Computed values

MoWSe4 (P-3m1) (+1.2% uniaxial strain along [11-20]) was studied in PBE+D3(BJ), where its hole mass (harmonic mean over directions) equals 0.905 m_e, its energy relative to the unstrained cell equals 1.506 meV/atom and its uniaxial stress, positive in tension equals 2.090 GPa.
KCdSb (P4/nmm) (+1.5% uniaxial strain along [110]) was studied in r2SCAN+SOC, where its volume equals 32.5 Å³/atom.
Within GFN1-xTB (tight binding), Ge3Si5 (Cmm2) (+0.8% uniaxial strain along [010]) is found to have an energy relative to the unstrained cell of 0.485 meV/atom and a uniaxial stress, positive in tension of 0.856 GPa.
Pt2GeSi (Pmma) was studied in PET-OMat-S (machine-learned potential), where its lowest optical phonon at the zone centre (negative if imaginary) equals 39.77 cm⁻¹.